DFT results

BN (space group F-43m, cubic), (C(B) + V(N)) complex, charge +1, spin 1/2, about C3v symmetry, nucleus: B with 4 N at 1.55 to 1.58 Å, 2.46 Å from the atom with the most spin, mean of 3 alike
functional: r2SCAN on HSE06 geometries
remark: in a test radical the isotropic part was over 25% off the all-electron value
isotropic ¹¹B hyperfine coupling constant: 19.4 MHz
axial part b of the boron-11 hyperfine tensor (where A∥ = a + 2b): 2.42 MHz